Computed values

According to PET-OMat-S (machine-learned potential), RbK2InCl4 (P2/m) has a VRH shear modulus G of 8.29 GPa, a Young's modulus E in the Hill approximation of 21.39 GPa, an isotropic Poisson ratio (VRH) of 0.291, a longitudinal wave velocity of the polycrystalline aggregate of 3.312 km s⁻¹, a transverse acoustic velocity vT in polycrystalline form of 1.800 km s⁻¹ and a Debye temperature derived from elastic moduli of 184.3 K.

At the DFT-HSE06 level, double perovskite strontium aluminum niobate ((111) in-plane biaxial strain of +3%, no out-of-plane cell relaxation) shows a calculated Eg^dir of 4.376 eV, a ΔE vs. the undeformed cell of 27.20 meV/atom and an average in-plane normal stress (+ tensile, − compressive) of 11.95 GPa.

At the DFT-PBEsol level, BaYAgSTe2 (Cmcm) shows a volume per atom of 28.0 Å3/atom.

According to revTPSS, tetragonal Pd₂CuAgSn₈ (I4/mmm, tetragonal) has a calculated band gap of 0.00 eV.